Calculated properties

* amorphous SiO2 with 4.1 OH per nm², band of the rock of CH3 bonded to Si (mixed with the antisymmetric Si-C stretch of CH3 bonded to Si; the 3rd highest in wavenumber of 3 such; one mode per cell) at the reacting site after the step O-H* + SiMe3(NMe2) → O-SiMe2(NMe2)* + CH4, 1.5 nm² cell: PBEsol (remark: not checked against measurements; one small patch, and a learned potential made the glass; the product may have lower forms; rough, from few k-points) infrared intensity (per cell, summed over both in-plane directions) 65 km/mol
* aminated monoclinic HfO2(001), with 3.8 bridging NH2 and 3.8 bridging OH per nm², band of the symmetric N-H stretch of NH2 bonded to two Hf (4 modes per cell), slab model with a cell area of 1.1 nm²: r²SCAN+rVV10 (remark: not checked against measurements) infrared intensity (per cell, field normal to the surface) 5.8 km/mol